DFT results

Compound, Symmetry, System, Functional, Result
Cu2HfS2Se, C2/m, "(001) slab, 13.3 Å film", vdW-DF3-opt2, ionization potential (IP) 4.8 eV
NiAs-type AlP, P63/mmc, "Ru substituting for Al, 1 in 18", MS1, D(E) averaged from about 0.4 eV below to about 0.4 eV above E_F 0.182 states/eV per atom